First-principles data

Compound; Space group; System; Functional; Remark; Result
(0001) face of alpha-quartz SiO2 bearing 9.7 geminal silanols per square nanometer; -; etch step (*O)2SiF(OH) + HF(g) + NH3(g) → (*O)2SiF2 + H2O(g) + NH3(g) (HF replacing OH, with NH3 as the proton's relay), 1.44 nm² surface cell; HSE06-D3(BJ)//r2SCAN+rVV10; "r2SCAN+rVV10 missed its lab check on barriers; a higher saddle may lie on the way; the saddle covers only a later part of the step; the saddle covers only part of the step; the saddle may be that of another motion"; activation barrier in the backward direction from an intermediate 0.41 eV
Langmuir–Hinshelwood step cyclo[C(CHCH2)CHCHCHCH](a) + O(a) → cyclo[C(CHCH)CHCHCHCH](a) + OH(a) over Mo(110); -; -; optB88-vdW//rev-vdW-DF2; the same calculation in rev-vdW-DF2 missed its lab check; activation barrier from reactants adsorbed at infinite separation 1.40 eV
clean ZrN(100) surface with an adsorbed Al_2 cluster; -; most stable cluster geometry obtained, surface reaction not included; PBEsol; the same calculation in r2SCAN+rVV10 missed its lab check; "per-atom dissociation energy of the supported cluster into isolated adatoms 0.28 eV; dissociation energy for loss of one atom as an isolated adatom 0.55 eV; E/atom above the bulk metal 0.17 eV; binding energy per atom relative to free atoms (positive = bound) 3.64 eV"
tetragonal O2 Zr1; P42/nmc, no. 137; tetragonal structure, in tension along [001], other stresses relaxed; r2SCAN; -; "length of the most stretched Zr–O bond at 0% tensile strain 2.399 Å; length of the most stretched Zr–O bond at 1% tensile strain 2.418 Å; length of the most stretched Zr–O bond at 2.5% tensile strain 2.447 Å"